Calculated properties

Crystal  Space group  Method  Mean Bader basin volume (Ba) [Å³]  Mean Bader basin volume (Y) [Å³]  Mean Bader basin volume (Mn) [Å³]  Mean Bader basin volume (Te) [Å³]
MnYBaTe₄  P2₁/m, no. 11  r2SCAN+rVV10  28.5  17.1  14.8  41.7